First-principles data

Q: What does RPBE give for a (11-21)-oriented surface of MoNiP (space group P-62m)?
A: The N adsorption energy (RPBE) is -1.10 eV, the O adsorption energy (RPBE) is -1.03 eV and the RPBE adsorption energy difference E<sub>ads</sub>(N) − E<sub>ads</sub>(O) is -0.07 eV.

Q: What does RPBE give for a (001)-oriented surface of La<sub>2</sub>Rh<sub>2</sub>In (space group P4/mbm)?
A: The N adsorption energy (RPBE) is -1.23 eV.

Q: What does RPBE give for the (0001) surface of ReB2-type WB2 (space group P63/mmc)?
A: The N adsorption energy (RPBE) is -2.04 eV, the O adsorption energy (RPBE) is -1.73 eV and the RPBE adsorption energy difference E<sub>ads</sub>(N) − E<sub>ads</sub>(O) is -0.31 eV.

Q: What does RPBE give for a (201)-oriented surface of Tb<sub>2</sub>Pd<sub>2</sub>Pb (space group P4/mbm)?
A: The N adsorption energy (RPBE) is -0.20 eV.

Task: estimate the RPBE result for the (001) surface of HoOsIrP2 (space group P4/nmm).
Answer: N adsorption energy (RPBE) 0.62 eV, O adsorption energy (RPBE) 0.56 eV and RPBE adsorption energy difference E<sub>ads</sub>(N) − E<sub>ads</sub>(O) 0.06 eV

Q: What does RPBE give for the (20-1) surface of Sm2Mo2C3 (space group C2/m)?
A: The N adsorption energy (RPBE) is -0.32 eV.

Q: What does RPBE give for a (10-11)-oriented surface of LaNiCu (space group P-6m2)?
A: The N adsorption energy (RPBE) is -0.63 eV.

Task: estimate the RPBE result for a (010)-oriented surface of TbNiAl<sub>2</sub> (space group Cmcm).
Answer: N adsorption energy (RPBE) -1.41 eV

Task: estimate the RPBE result for a (010)-oriented surface of Th<sub>2</sub>Ir<sub>2</sub>Pb (space group Cmmm).
Answer: N adsorption energy (RPBE) -0.37 eV

Task: estimate the RPBE result for the (10-10) surface of CeNi4Cu (space group P-6m2).
Answer: N adsorption energy (RPBE) -1.28 eV

Task: estimate the RPBE result for a (10-10)-oriented surface of WMoC<sub>2</sub> (space group P-6m2).
Answer: N adsorption energy (RPBE) -1.12 eV

Q: What does RPBE give for the (001) surface of EuCo2P2 (space group I4/mmm)?
A: The N adsorption energy (RPBE) is -0.96 eV.

Task: estimate the RPBE result for a (100)-oriented surface of Ru<sub>4</sub>SiP (space group Pmn2<sub>1</sub>).
Answer: N adsorption energy (RPBE) -0.63 eV, O adsorption energy (RPBE) -0.13 eV and RPBE adsorption energy difference E<sub>ads</sub>(N) − E<sub>ads</sub>(O) -0.51 eV

Q: What does RPBE give for a (001)-oriented surface of GdRuSi (space group P4/nmm)?
A: The N adsorption energy (RPBE) is -1.00 eV.

Task: estimate the RPBE result for a (010)-oriented surface of LaPd (space group Cmcm).
Answer: N adsorption energy (RPBE) -0.76 eV

Q: What does RPBE give for a (100)-oriented surface of RuIrP (space group F-43m)?
A: The N adsorption energy (RPBE) is -1.00 eV, the O adsorption energy (RPBE) is -0.07 eV and the RPBE adsorption energy difference E<sub>ads</sub>(N) − E<sub>ads</sub>(O) is -0.93 eV.

Task: estimate the RPBE result for a (010)-oriented surface of GdCoGe (space group Pnma).
Answer: N adsorption energy (RPBE) -0.76 eV

Task: estimate the RPBE result for the (11-21) surface of TiTcP (space group P-62m).
Answer: N adsorption energy (RPBE) -0.93 eV

Q: What does RPBE give for the (10-10) surface of LiScBi (space group P63/mmc)?
A: The N adsorption energy (RPBE) is -2.63 eV.

Task: estimate the RPBE result for a (110)-oriented surface of Gd<sub>4</sub>Ru<sub>3</sub>Pd (space group Im-3m).
Answer: N adsorption energy (RPBE) -1.26 eV

Task: estimate the RPBE result for the (211) face of DyNi4P2 (space group P4_2/mnm).
Answer: N adsorption energy (RPBE) 0.34 eV, O adsorption energy (RPBE) -0.38 eV and RPBE adsorption energy difference E<sub>ads</sub>(N) − E<sub>ads</sub>(O) 0.71 eV

Task: estimate the RPBE result for a (0001)-oriented surface of ReRh<sub>2</sub>Ir<sub>2</sub> (space group P3m1).
Answer: N adsorption energy (RPBE) -0.05 eV, O adsorption energy (RPBE) 0.67 eV and RPBE adsorption energy difference E<sub>ads</sub>(N) − E<sub>ads</sub>(O) -0.73 eV

Task: estimate the RPBE result for the (001) surface of YRh2Si2 (space group I4/mmm).
Answer: N adsorption energy (RPBE) -1.24 eV

Task: estimate the RPBE result for the (11-21) surface of LiEuPt2P2 (space group P-3m1).
Answer: N adsorption energy (RPBE) -0.19 eV

Q: What does RPBE give for a (010)-oriented surface of Gd<sub>2</sub>Ru<sub>5</sub>B<sub>4</sub> (space group Fmmm)?
A: The N adsorption energy (RPBE) is -1.33 eV.

Task: estimate the RPBE result for a (0001)-oriented surface of V<sub>3</sub>ReRu<sub>4</sub>Ge<sub>2</sub> (space group R-3m).
Answer: N adsorption energy (RPBE) -0.62 eV

Task: estimate the RPBE result for a (11-21)-oriented surface of hexagonal CoNiP (space group P-62m).
Answer: N adsorption energy (RPBE) -0.28 eV, O adsorption energy (RPBE) 0.04 eV and RPBE adsorption energy difference E<sub>ads</sub>(N) − E<sub>ads</sub>(O) -0.32 eV

Task: estimate the RPBE result for a (111)-oriented surface of NiRhIr<sub>2</sub> (space group P4/nmm).
Answer: N adsorption energy (RPBE) -0.18 eV, O adsorption energy (RPBE) 0.10 eV and RPBE adsorption energy difference E<sub>ads</sub>(N) − E<sub>ads</sub>(O) -0.29 eV

Task: estimate the RPBE result for a (11-21)-oriented surface of hexagonal HfRuP.
Answer: N adsorption energy (RPBE) -1.31 eV

Task: estimate the RPBE result for a (001)-oriented surface of ThRu<sub>2</sub>SiP (space group I4mm).
Answer: N adsorption energy (RPBE) -1.43 eV

Task: estimate the RPBE result for a (100)-oriented surface of Ir<sub>3</sub>Zn (space group Imm2).
Answer: N adsorption energy (RPBE) -0.16 eV, O adsorption energy (RPBE) 0.57 eV and RPBE adsorption energy difference E<sub>ads</sub>(N) − E<sub>ads</sub>(O) -0.73 eV

Task: estimate the RPBE result for a (10-12)-oriented surface of BaPdZn (space group P6<sub>3</sub>/mmc).
Answer: N adsorption energy (RPBE) 0.65 eV